Simulation summary

With RPBE, we obtain for a single Bi adatom on clean NiSi(010) (Pnma setting with b as the shortest axis) (incl. any reaction with the surface) (remark: the same calculation in r2SCAN+rVV10 missed its lab check; may include a change of the surface itself; it reacts with the surface, and a lower structure may well be missing; the thin slab distorts; the surface is metastable, as it has a lower form) an adatom binding energy Eb, free-atom reference (positive = bound) of 2.94 eV. With r2SCAN+rVV10, we obtain for hydroxylated monoclinic HfO2(-111), with 2.3 terminal OH and 2.3 bridging OH per nm², after adsorbing 4.6 HF per nm² (1.31 nm² cell) (remark: a rebuilt layer, which a real surface needn't reach; from a provisional projection) a baseline mean ICOHP per surviving O–Hf back bond, prior to modification, surface O that goes on to bond 1 added H of -4.67 eV and an avg. ICOHP (O–Hf back bonds, intact), after modification, surface O bound to 1 added H of -3.14 eV. With r2SCAN meta-GGA, we obtain for an O atom (bonded to 4 Zn; 3.76 Å from the defect) at interstitial H (charge -1; as H on metal; nearest metals Zn at 1.7 Å, In at 1.8 Å, Zn at 2.9 Å, Ga at 3.2 Å and In at 3.4 Å) in a-InGaZnO4 model prepared by cooling at 270 K/ps (remark: such values missed their lab check; a learned potential made the glass; usually not the lowest form at this charge; includes a lasting rearrangement of the glass) an oxygen-17 quadrupolar coupling C_Q of 1.80 MHz and a η (EFG) of 0.50. Calculations on initially bare cubic TaN(100), after replacing 1.3 N per nm² by 3 F each (0.77 nm² cell) with r2SCAN+rVV10 (remark: r2SCAN+rVV10's magnetism here may be an artefact; the starting surface has a lower form) yield a mean net atomic charge (Bader) before modification, surface Ta that gains 1 added F neighbors of 1.90 e, a mean net atomic charge (Bader) after modification, surface Ta with 1 added F neighbours of 2.01 e, an initial mean bond distance to back-bonded N neighbours, intact bonds, for surface Ta that takes up 1 added F of 2.184 Å and a dbb(Ta–N), mean over intact back bonds, after modification, surface Ta bonded to 1 added F of 2.201 Å.